Simulation summary

the gas-phase dissociative ionization e⁻ + Si(OMe)3 → Si(OMe)2 + OCH3⁺ (rearranged) + 2 e⁻ was studied in r2SCAN-D4//ωB97X-D3(BJ) (remark: not checked against measurements), where its thermodynamic threshold (T = 0 K) equals 10.32 eV. Within B2GP-PLYP-D3(BJ)//ωB97X-D3(BJ), the gas-phase dissociative electron attachment e⁻ + VCl3I → VCl2I⁻ + Cl (remark: not checked against measurements) is found to have a thermodynamic threshold (T = 0 K) of 0.41 eV. the gas-phase dissociative ionization e⁻ + SnCl3(OPh) → SnCl3 + OPh⁺ + 2 e⁻ was studied in ωB97M-V//ωB97X-D3(BJ) (remark: not checked against measurements), where its thermodynamic threshold (T = 0 K) equals 10.88 eV. Within ωB97M-V//ωB97X-D3(BJ), the gas-phase dissociative ionization e⁻ + Hf(NEt2)4 → Hf(NEt2)3⁺ (rearranged) + NEt2 + 2 e⁻ (remark: not checked against measurements) is found to have a thermodynamic threshold (T = 0 K) of 8.75 eV. Within B2GP-PLYP-D3(BJ)//ωB97X-D3(BJ), gas-phase negative ion formation via e⁻ + InBr3(C2H4) → InBr2(C2H4)⁻ + Br (remark: not checked against measurements) is found to have a thermodynamic threshold (T = 0 K) of 0.16 eV. the gas-phase dissociative electron attachment e⁻ + (CH2SiCl2)2 → C2H3Cl4Si2 (SMILES Cl[Si]1(Cl)[CH][Si](Cl)(Cl)C1) + H⁻ (parent molecule: 1,1,3,3-tetrachloro-1,3-disilacyclobutane) was studied in r2SCAN-D4//ωB97X-D3(BJ) (remark: not checked against measurements), where its thermodynamic threshold (T = 0 K) equals 3.36 eV. the gas-phase dissociative electron attachment e⁻ + SiH2(OMe2) → SiH(OMe2) + H⁻ was studied in PBE0-D3(BJ)//ωB97X-D3(BJ) (remark: not checked against measurements), where its thermodynamic threshold (T = 0 K) equals 2.57 eV. Within PBE0-D3(BJ)//ωB97X-D3(BJ), the Ge⁺ + S⁻ ion-pair channel in gas-phase electron–GeS collisions (remark: not checked against measurements) is found to have a thermodynamic threshold (T = 0 K) of 11.31 eV. the reaction GaCl2(NH3)(g) + e⁻ → GaCl(NH3)⁺(g) + Cl(g) + 2e⁻ was studied in PBE0-D3(BJ)//ωB97X-D3(BJ) (remark: not checked against measurements), where its thermodynamic threshold (T = 0 K) equals 10.63 eV. the gas-phase dissociative ionization e⁻ + SiH2MeCl → SiH2Cl⁺ + CH3 + 2 e⁻ was studied in CCSD(T)//ωB97X-D3(BJ) (remark: not checked against measurements), where its thermodynamic threshold (T = 0 K) equals 11.72 eV. the reaction SbO2F(g) + e⁻ → SbO2⁺(g) + F(g) + 2e⁻ was studied in PBE0-D3(BJ)//ωB97X-D3(BJ) (remark: not checked against measurements; a ground state's spin is unsure), where its thermodynamic threshold (T = 0 K) equals 13.49 eV. Within PBE0-D3(BJ)//ωB97X-D3(BJ), the reaction HfH3(g) + e⁻ → HfH2⁺(g) + H(g) + 2e⁻ (remark: not checked against measurements) is found to have a thermodynamic threshold (T = 0 K) of 10.14 eV. the gas-phase dissociative ionization e⁻ + TaEtCl3 → TaCl3⁺ + C2H5 + 2 e⁻ was studied in B2GP-PLYP-D3(BJ)//ωB97X-D3(BJ) (remark: not checked against measurements), where its thermodynamic threshold (T = 0 K) equals 10.25 eV. gas-phase negative ion formation via e⁻ + ZrClI → ZrI⁻ + Cl was studied in PBE0-D3(BJ)//ωB97X-D3(BJ) (remark: not checked against measurements), where its thermodynamic threshold (T = 0 K) equals 4.18 eV. Within B2GP-PLYP-D3(BJ)//ωB97X-D3(BJ), the gas-phase reaction e + SiHClBrI → SiHBrI + Cl⁺ + 2e (remark: not checked against measurements) is found to have a thermodynamic threshold (T = 0 K) of 17.35 eV. Within ωB97M-V//ωB97X-D3(BJ), the gas-phase dissociative electron attachment e⁻ + CFClI → CClI⁻ + F (remark: not checked against measurements) is found to have a thermodynamic threshold (T = 0 K) of 2.37 eV. gas-phase negative ion formation via e⁻ + SnFI → SnI⁻ + F was studied in CCSD(T)//ωB97X-D3(BJ) (remark: not checked against measurements), where its thermodynamic threshold (T = 0 K) equals 3.45 eV. the gas-phase dissociative ionization e⁻ + AsHEt → AsEt + H⁺ + 2 e⁻ was studied in PBE0-D3(BJ)//ωB97X-D3(BJ) (remark: not checked against measurements), where its thermodynamic threshold (T = 0 K) equals 16.48 eV. Within r2SCAN-D4//ωB97X-D3(BJ), dissociative electron capture by gaseous V(SH)4 to form the V(SH)3⁻ anion and neutral SH (remark: not checked against measurements) is found to have a thermodynamic threshold (T = 0 K) of 0.74 eV. the gas-phase dissociative ionization e⁻ + SeS2 → SeS + S⁺ + 2 e⁻ was studied in ωB97M-V//ωB97X-D3(BJ) (remark: not checked against measurements; spin-contaminated), where its thermodynamic threshold (T = 0 K) equals 12.67 eV. Within PBE0-D3(BJ)//ωB97X-D3(BJ), the gas-phase reaction e + CrO2F → CrO2 + F⁺ + 2e (remark: not checked against measurements; the double hybrid and the other functionals disagree) is found to have a thermodynamic threshold (T = 0 K) of 22.17 eV. Within ωB97M-V//ωB97X-D3(BJ), the gas-phase dissociative ionization e⁻ + TaO(OMe) → TaO⁺ + OCH3 + 2 e⁻ (remark: not checked against measurements; spin-contaminated) is found to have a thermodynamic threshold (T = 0 K) of 12.62 eV. electron-impact ion-pair formation from gas-phase B2(OH)4 giving rearranged HOB(OH)B(O)OH⁺ and H⁻ (parent molecule: tetrahydroxydiboron) was studied in r2SCAN-D4//ωB97X-D3(BJ) (remark: not checked against measurements), where its thermodynamic threshold (T = 0 K) equals 8.71 eV. Within ωB97M-V//ωB97X-D3(BJ), the gas-phase dissociative electron attachment e⁻ + AuMe(PH3) → Au(PH3)⁻ + CH3 (remark: not checked against measurements) is found to have a thermodynamic threshold (T = 0 K) of 1.89 eV. the gas-phase ion-pair formation e⁻ + IrCp(C2H4) → IrCp⁻ + C2H4⁺ + e⁻ was studied in CCSD(T)//ωB97X-D3(BJ) (remark: not checked against measurements), where its thermodynamic threshold (T = 0 K) equals 12.18 eV. the gas-phase dissociative ionization e⁻ + HfH(iPr)3 → HfH(iPr)2 + iPr⁺ + 2 e⁻ was studied in B2GP-PLYP-D3(BJ)//ωB97X-D3(BJ) (remark: not checked against measurements), where its thermodynamic threshold (T = 0 K) equals 10.58 eV. Within PBE0-D3(BJ)//ωB97X-D3(BJ), dissociative ionization of gaseous Ru(CO)4 to Ru(CO)3⁺ + CO + 2e⁻ by electron impact (remark: not checked against measurements) is found to have a thermodynamic threshold (T = 0 K) of 9.29 eV. the gas-phase dissociative ionization e⁻ + LuOCl → LuO⁺ + Cl + 2 e⁻ was studied in ωB97M-V//ωB97X-D3(BJ) (remark: not checked against measurements), where its thermodynamic threshold (T = 0 K) equals 11.29 eV. the gas-phase dissociative ionization e⁻ + Me2SO → CH3SO⁺ + CH3 + 2 e⁻ (parent molecule: dimethyl sulfoxide) was studied in CCSD(T)//ωB97X-D3(BJ) (remark: not checked against measurements), where its thermodynamic threshold (T = 0 K) equals 11.20 eV. Within ωB97M-V//ωB97X-D3(BJ), the gas-phase dissociative electron attachment e⁻ + MoCp2F2 → MoCpF2 + Cp⁻ (remark: not checked against measurements; a ground state's spin is unsure) is found to have a thermodynamic threshold (T = 0 K) of 0.71 eV. Within B2GP-PLYP-D3(BJ)//ωB97X-D3(BJ), the gas-phase dissociative electron attachment e⁻ + ZnH(NH2) → ZnH + NH2⁻ (remark: not checked against measurements) is found to have a thermodynamic threshold (T = 0 K) of 2.96 eV. Within ωB97M-V//ωB97X-D3(BJ), the gas-phase ion-pair formation e⁻ + GeCpMe3 → GeMe3⁺ + Cp⁻ + e⁻ (remark: not checked against measurements) is found to have a thermodynamic threshold (T = 0 K) of 7.21 eV.